Simulation summary

## trigonal Sn3N4 (#159), neutral N vacancy defect (site 1 of 4), 28-atom simulation cell
LDA results
calculated maximum gap around the Fermi energy: 0.519 eV
calculated energy gap between occupied and unoccupied states: 0.000 eV
observed: undoped Sn3N4 (γ, spinel, Fd-3m): band gap = 1.6 eV (direct, approximate)

## rhombohedral NaSbSe2 (#166), P replacing Se, substitution level 1/32
GGA-PBEsol results
calculated maximum gap around the Fermi energy: 0.587 eV
calculated energy gap between occupied and unoccupied states: 0.000 eV
observed: undoped NaSbSe2 (Fm-3m): band gap = 1.3 eV (298 K, approximate)

## trigonal WMoS3Se (#156), neutral Se vacancy defect, 24-atom simulation cell
LDA results
calculated maximum gap around the Fermi energy: 0.400 eV
calculated energy gap between occupied and unoccupied states: 0.400 eV

## monoclinic HfZr2TiO8 (#6), neutral O vacancy defect (site 5 of 8), 24-atom simulation cell
PBE+rVV10L results
calculated maximum gap around the Fermi energy: 1.895 eV
calculated energy gap between occupied and unoccupied states: 0.703 eV